Simulation summary

Calculations on PdMn3 [P6_3/mmc, No. 194] with r²SCAN yield a magnetisation with non-collinear order allowed of 0.00 T and an energy of the FM state above the lowest magnetic order (collinear or noncollinear) of 201 meV per magnetic atom.